Computed values

Task: estimate the rev-vdW-DF2//r²SCAN+rVV10 result for a neutral B atom on In's site in H-capped InP(001)-2×2 (1.39 nm² periodic cell with one H atom on every dimer) (remark: r2SCAN+rVV10 missed its lab check).
Answer: segregation energy from the tenth atomic layer to the second atomic layer (negative if favourable) -0.22 eV, segregation energy from the tenth atomic layer to the fourth atomic layer (negative if favourable) -0.58 eV, segregation energy from the tenth atomic layer to the sixth atomic layer (negative if favourable) -0.03 eV and segregation energy from the tenth atomic layer to the eighth atomic layer (negative if favourable) -0.17 eV